DFT results

PBEsol run on Ga4N (Pm-3m) finished: E_form = 0.36 eV/atom
SevenNet-0 (machine-learned potential) run on tetragonal Sn2LaKO6 (No. 123) finished: E_form = -2.14 eV/atom
PBE+U run on Dy5Eu5Ge6 (Amm2) finished: E_form = -0.64 eV/atom
LDA run on tetragonal MgLiRbF4 (No. 123) (remark: doubtful: it includes the strain energy of another functional's geometry) finished: E_form = -3.16 eV/atom
AM05 run on tetragonal BiLi2H5 (No. 87) finished: E_form = 0.15 eV/atom
r2SCAN run on trigonal W3Zr2NbN6 (No. 156) finished: E_form = -0.73 eV/atom
PBE run on orthorhombic ordered Ga0.5Al0.5 (No. 39) finished: E_form = 0.06 eV/atom
PBEsol run on rhombohedral AuAgCl2 (No. 166) finished: E_form = -0.10 eV/atom
PBEsol run on orthorhombic Hf2SnO6 (No. 21) finished: E_form = -2.64 eV/atom
PBE run on monoclinic Zn3CdSeSTe2 (No. 8) finished: E_form = -0.55 eV/atom
PBE+U run on trigonal LuTeVO6 (No. 163) finished: E_form = -2.49 eV/atom
PBE+D3(BJ) run on NbSeTe (P3m1) finished: E_form = -0.64 eV/atom
PET-OMat-S (machine-learned potential) run on HfNbC2 (P-6m2) finished: E_form = -0.16 eV/atom
r2SCAN+D3(BJ) run on monoclinic W2Nb2Se5Te3 (No. 6) finished: E_form = -0.59 eV/atom
MS2 run on wurtzite BN finished: E_form = -1.28 eV/atom [experimental value: formation enthalpy -262 kJ/mol (w-BN (wurtzitic), 298 K, derived from measured w-BN to h-BN transformation enthalpy, differential scanning calorimetry)]
PBE+D3(BJ) run on trigonal HfNbS4 (No. 164) finished: E_form = -1.38 eV/atom